formula; symmetry; theory; mass loss as H2 in the first decomposition step [%]
orthorhombic H2Ti3; Immm; r2SCAN; 1.38